- As• site back-bonded to two Ga and one As, near the interface of Al<sub>2</sub>O<sub>3</sub> grown on As-terminated GaAs(001), 1.2 Å into the GaAs from interface 1, the upper As-terminated (001) face of GaAs against Al2O3, total charge -1, reaction: As-H + H in a bond of the channel → bare As + H2: DFT-r2SCAN (remark: one path at one site in one model; the bonds that change differ from those named; only H's modes are counted, with one too many at the saddle; not checked against measurements) ΔE<sub>ZPE</sub>‡ (forward, H) -0.031 eV, zero-point energy contribution to the forward reaction barrier for deuterium -0.022 eV, ΔE<sub>ZPE</sub>,rev (H) -0.050 eV, ΔE<sub>ZPE</sub>,rev (D) -0.035 eV, ZPE correction to the reaction energy (H) 0.019 eV, zero-point energy contribution to ΔE of reaction, with deuterium 0.014 eV
- unsaturated bond on a Ga atom bonded to three N atoms, close to the interface of SiO<sub>2</sub> on the polar faces of GaN, 0.7 Å into the GaN from interface 1, the Ga face, (0001), of GaN against SiO2, total charge 0, reaction: among the atoms of Ga-H + NH3, a step that breaks Ga-H and N-H and forms Ga-N and H-H: DFT-r2SCAN (remark: one path at one site in one model; a more direct path may be much lower; only H's modes are counted; not checked against measurements) ΔE<sub>ZPE</sub>‡ (forward, H) -0.122 eV, zero-point energy contribution to the forward reaction barrier for deuterium -0.086 eV, ΔE<sub>ZPE</sub>,rev (H) 0.004 eV, ΔE<sub>ZPE</sub>,rev (D) 0.003 eV, ZPE correction to the reaction energy (H) -0.126 eV, zero-point energy contribution to ΔE of reaction, with deuterium -0.089 eV
- Ge-centred dangling bond with Si₂Ge back-bonds near the SiO<sub>2</sub>/Si<sub>0.5</sub>Ge<sub>0.5</sub>(001) interface with Si<sub>0.5</sub>Ge<sub>0.5</sub> at its own relaxed lattice constant, 0.5 Å into the Si0.5Ge0.5 from interface 2, total charge 0, reaction: Ge-H + HF → Ge-F + H2: DFT-r2SCAN (remark: one path at one site in one model; the products have a lower arrangement; only H's modes are counted; not checked against measurements) ΔE<sub>ZPE</sub>‡ (forward, H) -0.129 eV, zero-point energy contribution to the forward reaction barrier for deuterium -0.091 eV, ΔE<sub>ZPE</sub>,rev (H) -0.048 eV, ΔE<sub>ZPE</sub>,rev (D) -0.034 eV, ZPE correction to the reaction energy (H) -0.082 eV, zero-point energy contribution to ΔE of reaction, with deuterium -0.058 eV
- three-Ga-backed N dangling-bond trap near the Al<sub>2</sub>SiO<sub>5</sub>-on-GaN(0001) interface, 1.1 Å into the GaN from interface 2, the N face, (000-1), of GaN against Al2SiO5, total charge +1, reaction: among the atoms of N-H + H on an anion, a step that breaks N-H and O-H and forms N-H and O-H: DFT-r2SCAN (remark: one path at one site in one model; a more direct path may be much lower; the reactants have a lower arrangement; only H's modes are counted; not checked against measurements) ΔE<sub>ZPE</sub>‡ (forward, H) -0.119 eV, zero-point energy contribution to the forward reaction barrier for deuterium -0.085 eV, ΔE<sub>ZPE</sub>,rev (H) -0.120 eV, ΔE<sub>ZPE</sub>,rev (D) -0.085 eV, ZPE correction to the reaction energy (H) 0.000 eV, zero-point energy contribution to ΔE of reaction, with deuterium 0.000 eV